Computed values

Crystal & Symmetry & System & lab value & Functional & Surface energy [J/m2] \\
\hline
orthorhombic ZnSb & Pbca & (001) surface & - & DFT-r2SCAN & 0.4 \\
La2Sc2O5 & Imma & (141) surface & - & r²SCAN+rVV10 & 1.2 \\
Ga & Cmce & (110) surface & Ga (Cmce): mean surface energy = 0.767 J/m² (283 to 293 K) & DFT-r2SCAN & 0.7 \\
SrAl4 & I4/mmm & (101) surface & - & DFT-r2SCAN & 0.9 \\
intermetallic Zr6PtSn(111) surface & Pm-3 & - & - & DFT-r2SCAN & 1.6 \\
Lu3Pt4 & R-3 & (3-2-12) surface & - & DFT-r2SCAN & 1.4 \\
Sc4SbTe3 & I4/mmm & (001) surface & - & r²SCAN+rVV10 & 0.6 \\
Bi3TeS6 & P21/m & (10-1) surface & - & r²SCAN+rVV10 & 0.4 \\
PtO & P42/mmc & (101) surface & - & DFT-r2SCAN & 1.1 \\
tantalum iron boride TaFe2B2 & Pmc2_1 & (112)-oriented surface & - & DFT-r2SCAN & 2.9 \\
intermetallic Cu2ZrSn(111) surface & Fm-3m & - & - & DFT-r2SCAN & 0.9 \\
manganese aluminum silicide MnAl2Si & P6_3/mmc & (0001)-oriented surface & - & DFT-r2SCAN & 1.6 \\